First-principles data

[PBE] Ba₂O₉SrTi₃ (P4mm), -0.8% (001) biaxial strain: electron effective mass = 0.64 m_e